PBEsol predicts that Mn2FeSi in No. 139 (remark: doubtful) has a density of states within about 0.4 eV of the Fermi level of 0.925 states/eV per atom, a spin polarisation near the Fermi level of 73.02 % and a largest spin moment on one atom of 2.329 μB. WC gives a MgCu5(100) slab in No. 12 (15.5 Å film) a density of states within about 0.2 eV of the Fermi level of 0.291 states/eV per atom.